DFT results

monoclinic Cl2 Fe2 O7 P2 (space group C2)
functional: HSE06 hybrid DFT
net magnetic moment: 0.0 μB/atom

hexagonal Ga2 Ge1 Ni3 (space group P6_3/mmc)
functional: r2SCAN meta-GGA
net magnetic moment: 0.0 μB/atom

monoclinic S3 V1 Y1 (space group C2/m)
functional: r2SCAN+rVV10
remark: the magnetic order is undecided
net magnetic moment: 0.4 μB/atom

monoclinic In1 O4 Ru1 (space group P2/c)
functional: r2SCAN meta-GGA
net magnetic moment: 0.0 μB/atom

monoclinic triiron tetraselenide (space group C2/m)
functional: r2SCAN meta-GGA
net magnetic moment: 0.0 μB/atom
lab value: saturation moment per atom 0.0986 μB (ordered NiAs type)

orthorhombic Co1 Cr1 Er1 Si2 (space group Cmme)
functional: r2SCAN meta-GGA
remark: 4f moments left out; the magnetic order is undecided
net magnetic moment: 0.1 μB/atom

hexagonal N4 Si2 V1 (space group P6_3/mmc)
functional: r2SCAN meta-GGA
remark: the magnetic order is undecided
net magnetic moment: 0.1 μB/atom

monoclinic Fe6 Ga1 Mn1 O18 Sc4 (space group P2_1/c)
functional: r2SCAN+U+rVV10
remark: the magnetic order is undecided
net magnetic moment: 0.0 μB/atom

SrMn2PtTe6 (space group P1)
functional: r2SCAN meta-GGA
net magnetic moment: 0.0 μB/atom

orthorhombic Bi1 Ga5 P4 (space group Pmm2)
functional: r2SCAN+rVV10
net magnetic moment: 0.0 μB/atom

orthorhombic Ba1 Ca1 O6 Zr2 (space group Imm2)
functional: r2SCAN meta-GGA
net magnetic moment: 0.0 μB/atom

monoclinic Au1 Pd1 V1 (space group C2/m)
functional: r2SCAN meta-GGA
net magnetic moment: 0.0 μB/atom

tetragonal C1 P2 Sr2 Y2 (space group P4/nmm)
functional: r2SCAN+rVV10
remark: the magnetic order is undecided
net magnetic moment: 0.0 μB/atom

orthorhombic P2 Pd1 Re1 (space group Pnma)
functional: r2SCAN+rVV10
net magnetic moment: 0.0 μB/atom

orthorhombic Ca1 O6 W2 (space group Pmn2_1)
functional: r2SCAN+U
net magnetic moment: 0.0 μB/atom

triclinic Ca2 Se4 Ti1 (space group P1)
functional: r2SCAN meta-GGA
remark: the magnetic order is undecided
net magnetic moment: 0.0 μB/atom

NiSbO3 (space group R-3)
functional: r2SCAN+U
net magnetic moment: 0.0 μB/atom

orthorhombic As3 Ni4 Sb1 (space group Pmmn)
functional: GGA-PBEsol
net magnetic moment: 0.0 μB/atom

monoclinic Ba4 Ca1 F25 In4 N1 O1 Ra1 (space group Pm)
functional: r2SCAN meta-GGA
net magnetic moment: 0.0 μB/atom

orthorhombic Al1 Mn1 Si2 (space group Pmma)
functional: r2SCAN meta-GGA
net magnetic moment: 0.0 μB/atom

orthorhombic Al3 Ir1 Si1 W1 (space group Amm2)
functional: r2SCAN meta-GGA
net magnetic moment: 0.0 μB/atom

BaFe2TiO6 (space group C2/m)
functional: r2SCAN+U
net magnetic moment: 0.0 μB/atom

hexagonal Ge2 Sn1 (space group P6_3/mmc)
functional: r2SCAN meta-GGA
net magnetic moment: 0.0 μB/atom

monoclinic Al6 C6 Cr8 Lu1 Th3 (space group Cm)
functional: r2SCAN meta-GGA
net magnetic moment: 0.0 μB/atom

triclinic Ag4 Hg3 Se9 Sn2 (space group P1)
functional: r2SCAN+rVV10
net magnetic moment: 0.0 μB/atom

monoclinic O5 Pb2 Zr1 (space group P2_1)
functional: r2SCAN+rVV10
net magnetic moment: 0.0 μB/atom

rhombohedral O12 Sr3 Tc4 (space group R-3m)
functional: r2SCAN meta-GGA
net magnetic moment: 0.0 μB/atom

monoclinic Bi2 Ni4 S1 (space group C2/m)
functional: r2SCAN+rVV10
net magnetic moment: 0.0 μB/atom

triclinic Cr1 O7 Sc1 Ta1 (space group P-1)
functional: r2SCAN+rVV10
net magnetic moment: 0.0 μB/atom

triclinic Ag2 Ca1 O4 V1 (space group P-1)
functional: r2SCAN+U
net magnetic moment: 0.0 μB/atom

trigonal Mn2 Ni1 O6 (space group P-31m)
functional: r2SCAN+U+rVV10
net magnetic moment: 0.7 μB/atom

triclinic Nb2 O5 V1 (space group P-1)
functional: r2SCAN+U
net magnetic moment: 0.0 μB/atom